an O vacancy with added H near the interface of amorphous HfO2 on monolayer MoS2, 1.1 Å into the amorphous HfO2 from interface 1 by r2SCAN+rVV10 (remark: one site in one model; a metastable level in HSE06; the passivant doesn't stay bonded at the defect; includes a wider rearrangement of the stack; a broken-symmetry spin state; its depth differs with its charge; the same calculation in HSE06 missed its lab check) -> (0/-1) charge transition level above the VBM of monolayer MoS2 1.37 eV
(V_N + F) complex near the h-BN/monolayer-MoS2 interface, 1.8 Å into the h-BN from interface 1 by r2SCAN+rVV10 (remark: one site in one model; includes a wider rearrangement of the stack; its depth differs with its charge; the same calculation in HSE06 missed its lab check) -> (+2/0) charge transition level above the VBM of monolayer MoS2 0.99 eV
interstitially incorporated H close to where an amorphous Al2O3 film meets a single layer of MoS2, 0.4 Å into the monolayer MoS2 from interface 2, bonded to 1 O at charge +1, bonded to 1 Al at charge -1 by r2SCAN+rVV10 (remark: one site in one model; one charge is only metastable; its depth differs with its charge; the same calculation in HSE06 missed its lab check) -> (+1/0) charge transition level above the VBM of monolayer MoS2 3.10 eV